Simulation summary

Ba2ZnAu in P3m1
functional: DFT (r2SCAN)
resistivity from phonons at 300 K (in the basal plane): 125.0 μΩ cm
resistivity from phonons at 300 K (along c): 97.75 μΩ cm
electron-phonon coupling constant λ: 0.654
electrons' mean free path at 300 K: 2.131 nm

AlTaO4 in F-43m
functional: PET-OMAD-S (machine-learned potential)
remark: without LO-TO splitting
top optical phonon: 1047 cm-1

Sr2SI2 in P-3m1
functional: DFT (LDA)
energy of formation: -2.14 eV/atom

Mo₃Ge₄Si₂ in C222, No. 21
functional: PET-MAD-S 1.6 (machine-learned potential)
bulk modulus: 165 GPa

zirconium disilicide (ZrSi₂) in P6₂22, No. 180
functional: HSE12s
density of states within about 0.2 eV of the Fermi level: 0.342 states/eV per atom

Ca3SnF2 in Cmcm
functional: DFT-PBEsol
remark: without LO-TO splitting
top optical phonon: 399 cm-1

GaAl₂Sb₃ in C222₁, No. 20
functional: CAM-B3LYP
calculated band gap: 3.79 eV

Sr₄ZnTl in P4/mmm, No. 123
functional: HSE12s
bulk modulus: 18 GPa

Rb₄SSe in P4/mmm, No. 123, -1% biaxial strain in the (001) plane
functional: DFT-PBEsol
energy relative to the unstrained cell: 0.855 meV/atom
mean in-plane stress, positive in tension: -0.325 GPa

NbPtAl2 in P4/mmm, +1.5% uniaxial strain along [001]
functional: SevenNet-l3i5 (machine-learned potential)
lowest optical phonon at the zone centre (negative if imaginary): 96.33 cm⁻¹

In2AlAs2Sb in I-4m2, at 1.5 GPa
functional: PET-MAD-S 1.6 (machine-learned potential)
mean lattice thermal conductivity at 300 K: 10.77 W/(m K)
lattice thermal conductivity across the c axis at 300 K: 12.37 W/(m K)
mean lattice thermal conductivity at 300 K with a single isotope of each element: 10.80 W/(m K)

Fe₃Cu₄Ga in P4/mmm, No. 123
functional: DFT (r2SCAN)
net moment: 1.03 μB/atom